Calculated properties

According to r²SCAN, an O atom (neighbours Ga at 1.83 Å (which has 4 O), Ga at 1.86 Å (3 O), Zn at 2.09 Å (5 O); 3.73 Å from the defect) at an O vacancy holding one H (charge 0; as H on metal; the missing O was bonded to 2 Ga and 1 Zn; nearest metals Ga at 1.8 Å, Ga at 2.0 Å, Zn at 2.4 Å, Ga at 3.6 Å and Ga at 3.6 Å) in a-GaZnO (Ga:Zn = 2:1) (remark: a learned potential made the glass; it may ionize in a larger cell; this form is never the stable one in HSE06) has a net s spin on the atom (in its PAW sphere) of 0.009 electrons and a net p spin on the atom (in its PAW sphere) of 0.055 electrons.
According to r²SCAN, an H atom (neighbours Zn at 1.77 Å (which has 3 O), In at 1.93 Å (4 O); nearest O at 2.65 and 2.70 Å) at an O vacancy holding one H (charge 0; as H on metal; the missing O was bonded to 2 In and 2 Zn; nearest metals In at 2.0 Å, Zn at 2.1 Å, In at 2.2 Å, Zn at 2.2 Å and Zn at 3.5 Å) in amorphous In-Ga-Zn-O (In:Ga:Zn = 1:1:2) (remark: a learned potential made the glass; this form is never the stable one in HSE06) has a net s spin on the atom (in its PAW sphere) of 0.027 electrons.